{"formula": "VOF3", "sg": "P21/c", "case": "+1.5% biaxial strain in the (010) plane", "xc": "PBE+D3(BJ)", "hole conductivity effective mass (directional harmonic mean) [m_0]": 6.438, "strain energy [meV/atom]": 0.089, "average in-plane normal stress (+ tensile, − compressive) [GPa]": 0.549}
{"formula": "NiPt₃Ge₂Si₂", "sg": "Pm, no. 6", "case": "-1.2% uniaxial strain along [001]", "xc": "revPBE", "D(E) averaged from about 0.4 eV below to about 0.4 eV above EF [states/eV per atom]": 0.303, "strain energy [meV/atom]": 0.757, "applied uniaxial stress (σ > 0 for tension) [GPa]": -1.565}
{"formula": "GaAs", "sg": "Pa-3, no. 205", "case": "on the lattice of InAs", "observed": "unstrained GaAs (zincblende, F-43m): bulk modulus = 75.4 GPa", "xc": "PET-OMat-S (machine-learned potential)", "bulk modulus B0 [GPa]": 17}
{"formula": "WAlN₂", "sg": "P-3m1, no. 164", "xc": "PBEsol", "formation energy [eV per atom]": -0.7}